Simulation summary

Crystal & Method & Remark & Log10 of the forward rate constant in s⁻¹ (200 °C) & Log10 of the forward rate constant in s⁻¹ (300 °C) & Log10 of the forward rate constant in s⁻¹ (400 °C) & Log10 of the backward rate constant in s⁻¹ (300 °C, per site at unit coverages) & Log10 of the reaction probability per collision from the gas (300 °C) \\
\hline
reaction Zn(N(CH3)2)(C2H5)* → Zn(N(CH3)2)* + C2H5* on Mo(110) & harmonic transition-state theory on optB88-vdW//rev-vdW-DF2 & the same calculation in rev-vdW-DF2 missed its lab check on barriers & 8.0 & 8.6 & 9.0 & 5.3 & 0.0 \\